Simulation summary

compound, system, functional, remark, NQCC C_Q for ¹⁷O [MHz]
amorphous In-Ga-Zn oxide (In:Ga:Zn = 1:2:1), "O atom (bonded to 1 In, 2 Ga and 1 Zn at 1.88 to 2.18 Å), defect-free, quenched sample 8", r2SCAN with semicore states, such values missed their lab check; a learned potential made the glass, 3.67